Simulation summary

Compound  Case  Functional  Remark  Result
trigonal SiTe2(10-10) grown on antifluorite Rh2P(111)  -  r2SCAN+rVV10  -  work of separation 1.80 J/m²; shortest distance across 2.33 Å; contact potential 0.04 eV
I4/mmm WSi2(001) on Ia-3 In2O3(100)  -  r2SCAN+rVV10  -  shortest distance across 1.60 Å
crystalline Ir3Be on amorphous Al2O3  -  r²SCAN  a learned potential made the glass; this method failed its lab check  effective work function 4.756 eV
YAl0.5Sc0.5O3/KTa0.25Sb0.75O3 heterojunction, coherently strained to (001)-oriented SrTiO3  -  a dielectric-dependent hybrid with spin–orbit coupling  -  hole barrier from the first layer into the second 0.655 eV; calculated first layer's gap 6.756 eV; calculated second layer's gap 3.582 eV
hexagonal NbN(10-10) grown on monoclinic MgGeO3(110)  -  r2SCAN+rVV10  this method failed a lab check: work of separation  work of separation 0.75 J/m²
TiN(001)/LiCl(110) stack  -  r2SCAN+rVV10  -  spacing 2.33 Å
Al3Sc(111)/MgO(001) stack  -  r2SCAN+rVV10  this method failed a lab check: a work of adhesion's change between two substrates  work of separation 0.73 J/m²; work of adhesion (at most twice the metal's surface energy) 0.73 J/m²; contact angle 121 degrees
SiC(110) [F-43m] grown on orthorhombic TlF(100)  -  r2SCAN+rVV10  -  work of separation 0.78 J/m²; shortest distance across 1.66 Å; interface dipole 1.52 eV
Ta(110) on TiSi2(001) (C54 structure)  -  r2SCAN+rVV10  -  spacing 2.14 Å
hexagonal Cr2AlC(10-10) grown on orthorhombic NiGe(101)  -  r2SCAN+rVV10  -  work of separation 2.18 J/m²; shortest distance across 2.16 Å; contact potential -0.53 eV
PtTe2/Si(110) interface  -  r2SCAN with HSE06 band edges  this method failed its lab check  electron barrier 0.61 eV; hole barrier 0.51 eV
Ca/CdSe(10-10) interface  -  r²SCAN  -  interface energy -4.46 J/m²
P-3m1 Ta2C(0001) on I-42d ZnGeAs2(110)  -  r2SCAN+rVV10  this method failed a lab check: work of separation  work of separation 3.24 J/m²
tetragonal NbPd3(001) grown on rock-salt LuN(100)  -  r2SCAN+rVV10  -  shortest distance across 2.07 Å; interface dipole 2.08 eV
ZrPd3/GaN(000-1) interface  -  r²SCAN  -  interface energy 1.51 J/m²
orthorhombic CaZrO3(010) grown on fcc Al(100)  -  r2SCAN+rVV10  it rests on a soft mode; an idealized interface; this method failed its lab check  inverse interface capacitance with relaxed ions -1.4 m²/F; added equivalent oxide thickness with relaxed ions -0.5 Å
TiO2(101) [I41/amd] grown on foordite SnNb2O6(100)  -  r2SCAN+rVV10  -  work of separation 0.36 J/m²; shortest distance across 2.53 Å; interface dipole 0.09 eV
S substituting for As or P at the In0.5Ga0.5As/InP(001) interface  1.43·10¹⁴ at./cm²  r²SCAN  -  segregation energy (from the interior of InP) -0.04 eV; segregation energy (from the interior of In0.5Ga0.5As) -0.06 eV; partition energy (inside In0.5Ga0.5As less inside InP) 0.01 eV
tetragonal AgLaOS(001)/cubic Lu2O3(110) stack  -  r2SCAN+rVV10 with HSE06 band edges  -  valence offset (film less substrate) 1.18 eV; conduction offset (film less substrate) -2.14 eV
trigonal BaMg2Sb2(0001)/triclinic In4Sn3O12(001) stack  -  r2SCAN+rVV10 with HSE06 band edges  -  valence offset (film less substrate) 2.58 eV; conduction offset (film less substrate) 0.97 eV
W/Ga2AsP(001) interface  -  r2SCAN with HSE06 band edges  this method failed a lab check: a barrier's change between two contacts on one III–V crystal; this method failed a lab check: a barrier's change between two nitrides or other such compounds on Si or Ge  electron barrier 1.11 eV; hole barrier 0.70 eV
tetragonal Nd2O2Te(103) grown on orthorhombic LaYO3(100)  -  r2SCAN+rVV10  -  work of separation 1.22 J/m²; shortest distance across 2.29 Å; interface dipole 0.34 eV
Al in place of Ge at the interface of GaAs on Ge(001)  1.55×10¹⁴ per cm²  HSE  -  energy relative to the main interface site (in place of Ge, in the interior of Ge) 0.72 eV; energy relative to the main interface site (in place of Ge, in the first atomic layer of Ge) 0.00 eV
HfN/InAlP2(001) interface  -  r²SCAN  -  interface energy 0.91 J/m²
MAX-phase Ti2GaN(0001) grown on tetragonal BaSrTi2O6(100) [perovskite (110)]  -  r2SCAN+rVV10  -  shortest distance across 1.99 Å; interface dipole 1.14 eV
orthorhombic PtO2(110) with a marcasite-type CuSe2(101) overlayer  -  r2SCAN+rVV10 with HSE06 band edges  this method failed a lab check: a barrier's change between two metals on one substrate  electron barrier 0.93 eV; hole barrier 1.18 eV
monoclinic As2Te3(001) grown on orthorhombic Sb2S3(100)  -  r2SCAN+rVV10  -  work of separation 0.26 J/m²; shortest distance across 3.12 Å; interface dipole -0.01 eV
crystalline HfNbN2 on amorphous ZrO2 with 2 O/nm² between them  -  r2SCAN with HSE06 band edges  a learned potential made the glass; doubtful  hole barrier 3.917 eV
crystalline NbW on amorphous Al2O3 with 7 O/nm² between them  -  r2SCAN with HSE06 band edges  a learned potential made the glass; doubtful  hole barrier 3.671 eV
InSb/Cd0.25Mg0.75Te heterojunction, coherently strained to (110)-oriented InSb  -  HSE06 with spin–orbit coupling  this method failed a lab check: barrier for electrons  electron barrier from the first layer into the second 1.024 eV
tetragonal TaO2(100) grown on cubic CdS(110)  -  r2SCAN+rVV10  -  shortest distance across 2.19 Å; interface dipole 0.12 eV
BL Ta3TeI7  -  r2SCAN+rVV10  this method failed a lab check: normal stiffness  normal stiffness 46.3 GPa/nm